Computed values

Within r²SCAN+rVV10, a surface Ti atom (bonded to 5 O, and to Cl of the adsorbate; 0.4 Å below the adsorbate-free surface's top heavy atom) beside reacted SiMe3Cl (split into C3H9Si (on O) and Cl (on Ti)) on bare (101) surface of anatase TiO2 (surface coverage 0.86 nm⁻²) (remark: other products may be lower) is found to have a Ti-O bond length (min) of 1.82 Å, a max. Ti-O bond distance of 2.11 Å and a r(Ti_surf–Cl_ads) of 2.26 Å.